[constrained RPA (on PBEsol's bands without spin)] Cu3Hg(OH)6Cl2 in R-3m: Hubbard parameter U of the frontier d bands in the constrained random-phase approximation = 2.6 eV, correlation strength U/W of the frontier d bands from constrained RPA = 2.05, energy cost of moving an electron between two ions divided by the hopping broadening of its orbitals = 1.78
[HSE06] ZnSnP2 in Pmc21: theoretical minimum direct band gap = 1.41 eV, crystal density = 4.49 g/cm³, energy relative to the most stable decomposition products = 9 meV atom⁻¹; vs lab value: ZnSnP2 (chalcopyrite, I-42d): band gap = 1.45 eV, density = 4.527 g/cm³ (X-ray)
[r²SCAN] MnAs2 in I4/mcm: theoretical Eg = 0.00 eV
[PBEsol] NbFe4Al5 in C2/m: net magnetic moment μ = 0.00 μB per atom
[r²SCAN] Ru2VIn in Fm-3m: bulk modulus B0 = 232 GPa
[the RPA on formation and cohesion (on PBE's orbitals)] delta-NbH2: RPA formation energy = -0.21 eV/atom, RPA cohesive energy = 4.04 eV/atom; vs lab value: cohesive energy = 4.13 eV per atom
[r2SCAN+rVV10] Rb2MnSe2 in Ibam: crystal density = 3.96 g/cm³, energy relative to the most stable decomposition products = -36 meV atom⁻¹, cohesive energy (E_coh) = 3.39 eV/atom
[r2SCAN+rVV10] MnOCl in Pmmn: mean atomic volume = 16.0 Å³/atom
[r²SCAN] TlMo3S3 in P63/m: crystal density = 6.54 g/cm³, energy relative to the most stable decomposition products = -30 meV atom⁻¹, cohesive energy (E_coh) = 4.66 eV/atom
[r²SCAN] Y2CrMoO6 in P21/c: formation energy from the elements = -3.00 eV/atom
[r²SCAN] TiH3 in Pnnm: mean atomic volume = 5.8 Å³/atom
[r2SCAN+U] RuVO4 in I41md: crystal density = 5.85 g/cm³, DOS(EF) = 0.236 per eV per atom